MACE-MPA-0 (machine-learned potential) gives CaHfAs2 (calcium hafnium arsenide) [R-3m, No. 166] (-0.5% biaxial strain parallel to (0001)) an E_strain of 0.481 meV atom⁻¹ and a mean in-plane stress σ∥ (positive = tensile) of -0.680 GPa.